Q: What does MACE-MPA-0 (machine-learned potential) give for NpRh$_2$Ge$_2$ (neptunium rhodium germanide) (I4/mmm)?
A: The volume is 17.8 Å³ per atom.

Task: estimate the PBEsol result for ordered K$_{0.5}$Na$_{0.5}$Zn$_{0.5}$Cd$_{0.5}$Sb$_{0.5}$As$_{0.5}$ (P3m1).
Answer: volume 26.9 Å³ per atom

Q: What does PET-MAD-S 1.6 (machine-learned potential) give for GeSi5 (P3m1)?
A: The volume is 20.6 Å³ per atom.

Task: estimate the r2SCAN+rVV10 result for Nb$_2$Sn$_3$S$_2$Se$_8$ (P3m1).
Answer: volume 24.1 Å³ per atom